Calculations on trigonal Cd3S2Se (P3m1) (biaxially strained by -2% in the (0001) plane) with Stillinger-Weber (force field) yield an E(ε) − E(0) of 8.602 meV per atom and an average in-plane stress (tensile positive) of -2.744 GPa.

Calculations on monoclinic LiSbS2 (C2/c) (-0.8% strain applied along the [010] axis) with SevenNet-0 (machine-learned potential) yield an E(ε) − E(0) of 0.149 meV per atom and a tension-positive uniaxial stress of -0.278 GPa.

With PBE, we obtain for monoclinic Sc5InN6 (C2/m) (biaxially strained by -0.5% in the (001) plane) an E(ε) − E(0) of 0.798 meV per atom and an average in-plane stress (tensile positive) of -2.003 GPa.

Calculations on WMoN3F3 (Cm) (+2.4% biaxial strain in the (100) plane) with PET-OMat-S (machine-learned potential) yield an E(ε) − E(0) of 12.07 meV per atom and an average in-plane stress (tensile positive) of 4.561 GPa.